Q: What does DD-RSH-CAM give for Mg<sub>2</sub>Zn<sub>3</sub>Se<sub>3</sub>Te<sub>2</sub> (No. 8)?
A: The computed widest gap near the Fermi level is 2.763 eV and the computed gap between filled and empty levels is 2.763 eV.

Task: estimate the PET-OMat-S (machine-learned potential) result for a neutral Ti vacancy in TiTa2Fe3 (P4/mmm) (24-atom cell, from the pure elements).
Answer: formation energy 3.13 eV

Q: What does WC give for a Bi atom occupying a Ni lattice site (Bi<sub>Ni</sub>) in wolframite-type nickel molybdate (No. 13) (1 in 4) (remark: not the ground state)?
A: The net spin moment of the cell is 5 μB and the largest spin moment on one atom is 1.422 μB.

Task: estimate the DFT (LDA) result for an Al atom occupying a Si lattice site (Al<sub>Si</sub>) in BaIr<sub>4</sub>Si<sub>4</sub> (No. 87) (1 in 12) (remark: doubtful: it includes the strain energy of another functional's geometry).
Answer: substitution energy 0.17 eV

Task: estimate the TM result for a (001) slab of Ni<sub>4</sub>ZnO<sub>5</sub> (about 7 Å thick ({110} on the underlying cubic axes)) (remark: not the ground state).
Answer: computed band gap 0.00 eV

Task: estimate the DFT (LDA) result for neutral Al on the Hf site (Al<sub>Hf</sub>) in Hf<sub>3</sub>Au<sub>2</sub>CuAl<sub>3</sub> (No. 157) (27-atom cell).
Answer: density of states within about 0.4 eV of the Fermi level 0.464 states/eV per atom

Q: What does LAK give for Pd<sub>3</sub>Tl<sub>2</sub>Se<sub>2</sub> (No. 166)?
A: The density of states within about 0.4 eV of the Fermi level is 0.512 states/eV per atom.

Measurements on CuAlTe2 (I-42d) find a band gap of 2.06 eV (chalcopyrite, 300 K).
Task: estimate the hybrid DFT (HSE06) result for chalcopyrite copper aluminum ditelluride.
Answer: computed widest gap near the Fermi level 2.274 eV and computed gap between filled and empty levels 2.274 eV

Task: estimate the hybrid DFT (HSE06) result for Mg<sub>2</sub>Cd<sub>5</sub>S<sub>5</sub>Se<sub>2</sub> (No. 8).
Answer: computed widest gap near the Fermi level 2.260 eV and computed gap between filled and empty levels 2.260 eV

Q: What does SevenNet-0 (machine-learned potential) give for a (11-20) slab of CoPdNi<sub>2</sub> (No. 187) (3.8 Å film)?
A: The surface energy is 1.94 J/m2.

Q: What does HISS give for the (010) surface of NiPS (P21/c) (10.9 Å film) (remark: doubtful: it includes the strain energy of another functional's geometry)?
A: The surface energy is 0.22 J/m2.

Task: estimate the DFT (r2SCAN) result for CdSnAsSb (No. 8).
Answer: bulk modulus 44 GPa

Task: estimate the r²SCAN+SOC result for the (10-10) surface of NbAu2 (P6/mmm) (16.0 Å film).
Answer: work function 5.34 eV

Q: What does hybrid DFT (HSE06) give for a (010) slab of Hg<sub>2</sub>ZnSeTe<sub>2</sub> (No. 8) (8.8 Å film)?
A: The electron affinity is 3.99 eV.

Q: What does SG4 give for a neutral O interstitial in Ca2Zn2In (P4/mbm) (30-atom cell)?
A: The density of states within about 0.4 eV of the Fermi level is 0.546 states/eV per atom.

Q: What does DFT (LDA) give for a (110) slab of Sr<sub>4</sub>Ca<sub>3</sub> (about 10 Å thick ({110} on the underlying cubic axes), with Ba for the outermost Ca)?
A: The density of states within about 0.2 eV of the Fermi level is 1.366 states/eV per atom.

Q: What does r²SCAN+D3(BJ) give for a neutral Se-on-S antisite (site 1 of 3) in Hg2Zn3S3Se2 (R3m) (40-atom cell)?
A: The computed widest gap near the Fermi level is 0.402 eV and the computed gap between filled and empty levels is 0.402 eV.

Task: estimate the DFT (r2SCAN) result for Li substituting for Ni (site 1 of 2) in CoPt3Ni2Si6 (P4mm) (1 in 8).
Answer: density of states within about 0.4 eV of the Fermi level 0.271 states/eV per atom

Q: What does r²SCAN-L give for neutral H at an interstitial site (H<sub>i</sub>) in WMo<sub>3</sub> (No. 223) (32-atom cell)?
A: The density of states within about 0.4 eV of the Fermi level is 0.611 states/eV per atom.

Q: What does DFT-PBEsol give for neutral Sc on the Mo site (Sc<sub>Mo</sub>) in Sc<sub>2</sub>MoO<sub>6</sub> (No. 136) (36-atom cell) (remark: doubtful: the moment doesn't fit the electron count, so bands are partly filled on this k-mesh)?
A: The computed widest gap near the Fermi level is 1.818 eV and the computed gap between filled and empty levels is 0.000 eV.

Task: estimate the HISS result for a (110) slab of TaW<sub>2</sub>Mo<sub>8</sub> (No. 12) (12.4 Å film).
Answer: computed band gap 0.00 eV

Q: What does BLYP give for Cu<sub>3</sub>Ag<sub>6</sub>Pd<sub>3</sub>Sn<sub>4</sub> (No. 8) (remark: doubtful: it includes the strain energy of another functional's geometry)?
A: The energy of mixing from Cu3Ag3Sn2 and Ag3Pd3Sn2 in the Pmm2 structure is -14.96 meV/atom.

Task: estimate the hybrid DFT (HSE06) result for neutral Rh on the Si site (Rh<sub>Si</sub>) in ZrRh<sub>5</sub>Si (No. 123) (28-atom cell).
Answer: density of states within about 0.4 eV of the Fermi level 0.656 states/eV per atom

Task: estimate the DFT-PBEsol result for a (010) slab of CaYCu<sub>2</sub>Ga<sub>4</sub> (No. 38) (10.6 Å film).
Answer: work function 3.93 eV